DFT results

DD-PBE0 predicts that an O vacancy in amorphous InGaZnO4 of low density (5.53 g/cm³) (32 sampled sites that can trap electrons, Fermi level at the conduction band minimum) (remark: a learned potential made the glass; not checked against measurements) has a percentage of sites with q = 0 as the lowest-energy charge state of 97 % and a percentage of sites with q = +2 as the lowest-energy charge state of 3 %.